{"compound": "initial complex of Ta(CH3)3Cl2 with AlH3 on the gas-phase ligand-exchange pathway to TaH(CH3)2Cl2 + AlH2(CH3)", "system": "2S+1 = 1", "method": "r2SCAN-D4//ωB97X-D3(BJ)", "remark": "not checked against measurements", "H − H(separated reactants) at 298 K [kJ mol⁻¹]": -87.1}
{"compound": "the reactant complex of the gas-phase ligand exchange Ti(N(CH3)2)4 + AlH3 → TiH(N(CH3)2)3 + AlH2(N(CH3)2)", "system": "singlet", "method": "ωB97M-V//ωB97X-D3(BJ)", "remark": "not checked against measurements", "H − H(separated reactants) at 298 K [kJ mol⁻¹]": -134.8}
{"compound": "reactant complex of the gas-phase reaction Al(CH3CH(CH3)O)(CH3)2 + Si(OH)3(Si(OH)3) → Al(Si(OH)3)(CH3)2 + Si(OH)3(OCH(CH3)2)", "system": "singlet; second reactant: a molecular model of an oxygen vacancy, which is an Si-Si bond; surface modeled: silica", "method": "ωB97M-V//ωB97X-D3(BJ)", "remark": "not checked against measurements", "H − H(separated reactants) at 298 K [kJ mol⁻¹]": -118.9}
{"compound": "post-reactive complex for RhCl(CO)2 + AlI3 → RhI(CO)2 + AlClI2 (ligand exchange, gas phase)", "system": "2S+1 = 1", "method": "ωB97M-V//ωB97X-D3(BJ)", "remark": "not checked against measurements", "H − H(separated reactants) at 298 K [kJ mol⁻¹]": -224.5}